According to r2SCAN-D4/SMD//B3LYP-D4, aqueous-phase Si–N bond cleavage by H2O, aided by H3PO4, in the SiO_xN_y model cluster Si(NHSiH3)(OSiH3)(OH)-NHSiH3 (associative attack at 1 molar etchant, with 3 more water molecules included explicitly) (remark: this method missed its lab check; in ωB97M-V/SMD it lies below a neighboring minimum, so is no barrier from that side) has a Gibbs energy of the second transition state relative to the separated reactants (H transfer, 25 °C) of 23.4 kJ/mol.

According to ωB97M-V//ωB97X-D3(BJ), the gas-phase dissociative electron attachment e⁻ + ZrCp(NMe2) → Zr(NMe2) + Cp⁻ (remark: not checked against measurements; a ground state's spin is unsure) has a thermochemical threshold energy at 0 K of 2.59 eV.

At the PBEsol on HSE06 geometries level, boron at an interstitial site in m-hafnium oxide (charge +2, spin 1/2, about C1 symmetry, nucleus: Hf with 7 O at 2.05 to 2.27 Å, 2.91 Å from the atom with the most spin) (remark: this charge is never the stable one; the isotropic part lacks core polarization) shows an isotropic ¹⁷⁷Hf hyperfine coupling a of 23.9 MHz and an axial ¹⁷⁷Hf hyperfine coupling b (A∥ = a + 2b) of 5.93 MHz.

At the a collision-limit estimate on ωB97M(2)//PBE0-D3(BJ) level, the gas-phase reaction Re(CF3)(CO)5 → Re(CF3)(CO)4 + CO (remark: not checked against measurements) shows a log10 of an upper bound on the high-pressure rate constant in s⁻¹ (200 °C) of -1.9, a log10 of an upper bound on the high-pressure rate constant in s⁻¹ (300 °C) of 1.5 and a log10 of an upper bound on the high-pressure rate constant in s⁻¹ (400 °C) of 3.9.

At the r2SCAN-D4//ωB97X-D3(BJ) level, the electron-attachment-induced dissociation of B2(OH)4 gas into the B(OH)2⁻ anion and neutral B(OH)2 (parent molecule: tetrahydroxydiboron) (remark: not checked against measurements) shows a thermochemical threshold energy at 0 K of 3.74 eV.

At the r2SCAN+rVV10 level, the etch step *AlBr + *Br → AlBr2(g) (the Al is an adatom, and takes Br from the terrace) on RuAl(110) bearing 1.0 Br per nm² on the terrace (in-plane supercell area: 1.00 nm2) (remark: r2SCAN+rVV10's magnetism here may be an artefact; the open-shell product is less sure) shows a zero-point correction to the reaction energy (to the separated products) of -0.04 eV.

According to rev-vdW-DF2, the surface reaction MoOBr3_ads → MoOBr2_ads + Br_ads on single-crystal Mo(111) has a Mo-Br distance in the transition state (breaking bond) of 3.11 Å, a magnitude of the transition state's imaginary frequency (rigid slab) of 47 cm-1, a net Bader charge on the adsorbate in the transition state of -1.84 e and a zero-point correction to the forward barrier of 0.00 eV.

According to transition-state theory on ωB97M-V//r2SCAN+rVV10, the reaction O-H* + Zr(NMe2)4 → O-Zr(NMe2)3* + HNMe2 (Zr(NMe2)4 = tetrakis(dimethylamido)zirconium) at a full inhibitor layer of bis(dimethylamino)dimethylsilane (bound by SiMe2(NMe2)2 + H* → SiC4H12N* + C2H7N; 2.3 per nm²), less one molecule per cell, on hydroxylated monoclinic ZrO2(-111) facet bearing 4.5 bridging OH groups per square nanometer (1.33 nm² periodic slab, gas held at 10 Pa) (remark: not checked against measurements; with estimated vibrations) has a Arrhenius activation energy of the reaction from the adsorbed state (250 °C) of 0.50 eV, a log10 of the rate constant of the reaction from the adsorbed state in s⁻¹ (250 °C) of 8.3, a log10 of the reverse rate constant in s⁻¹ (250 °C) of 6.8 and a log10 of the reaction probability per collision (250 °C) of 0.0.

At the r2SCAN (VASP) level, Bi replacing Si at the coherent twin interface with (111) twin plane in Si (silicon) (space group Fd-3m) (charge state +1) (remark: not checked against measurements) shows a segregation energy (on the site nearest the fault plane, negative if bound) of -0.074 eV.

According to ωB97X-D3(BJ), gaseous Fe(CO)3(OH2)⁻ (doublet, in loosely held pieces, anion of: aquatricarbonyliron) (remark: a ground state's spin is unsure) has a Hirshfeld charge on the Fe atom of -0.14 e and a Hirshfeld spin population on the Fe atom of 1.29.

At the HSE06 hybrid DFT level, Si-doped polar orthorhombic Hf0.5Zr0.5O2 (Pca2₁) with Si on 6.25% of cation sites (zero stress, one Hf15Zr15Si2O64 special quasirandom structure (SQS)) (remark: not checked against measurements; the polar phase is strongly distorted) shows a lattice constant a of 5.319 Å, a lattice constant b of 5.028 Å and a lattice constant c of 5.054 Å.

At the ωB97M-V//ωB97X-D3(BJ) level, gaseous InMe(NCO) (name: (isocyanato)(methyl)indium) shows a In 5s share of the orbital emptied by vertical ionization of 34 %, a In 5p share of the orbital emptied by vertical ionization of 26 %, a C 2p share of the orbital emptied by vertical ionization of 20 %, a N 2p share of the orbital emptied by vertical ionization of 7 %, a share of the orbital emptied by vertical ionization that lies outside the free atoms' occupied shells of 6 % and a root-mean-square radius of the orbital emptied by vertical ionization of 2.1 Å.